Simulation summary

YMgAu2 intermetallic [Fm-3m]
functional: DFT-r2SCAN
nearest-neighbour Mg–Au distance: 2.99 Å
nearest-neighbour Y–Au distance: 2.99 Å

Ba2CuAuO4 [P4/mmm]
functional: DFT-r2SCAN
magnetic polarization J: 0.056 T
spin polarization ratio at the Fermi level: -68 %

Ca8PtAg2 intermetallic [C2/m]
functional: DFT-r2SCAN
heat of formation: -0.3 eV/atom

Mn3Fe3Ge2 [P-6m2]
functional: DFT-r2SCAN
reflectance (λ = 450 nm): 49 %
reflectance (λ = 550 nm): 54 %
reflectance (λ = 633 nm): 56 %
reflectance (λ = 650 nm): 56 %